Computed values

Compound; Case; Method; Remark; ⁷³Ge isotropic HF parameter a [MHz]; b(⁷³Ge) (hyperfine tensor with A∥ = a + 2b) [MHz]
Ge; C interstitial, at the measured lattice, charge +1, spin 1/2, about C2v symmetry, nucleus: Ge with 4 Ge at 2.43 to 2.45 Å, 5.54 Å from the atom with the most spin, mean of 4 alike; HSE06; the isotropic part lacks core polarization; -3.12; -0.61